DFT (PBEsol) gives a (100)-oriented slab of CaSn₄Se₆ (thickness ≈ 9 Å, indices referred to the ordered cell, S substituted for the outermost Se) a WF of 4.83 eV.